| compound | symmetry | system | method | result |
|---|---|---|---|---|
| (210)-oriented simple cubic Po surface | - | outermost layer a half layer of Po, subsurface Po | r2SCAN+rVV10 | tensile surface stress averaged over directions 0.6 N/m |
| Mg3MnNi2 | Fd-3m | (111) surface, ending in half a plane of Mn over 3 Mg | r2SCAN meta-GGA | work function 3.4 eV |